First-principles data

Q: What does DFT (PBEsol) give for BSiPN4 in R3?
A: The bulk modulus is 214 GPa.

Q: What does PET-OMAD-S (machine-learned potential) give for Mo2Ti3Nb4 in P-3m1?
A: The bulk modulus is 150 GPa.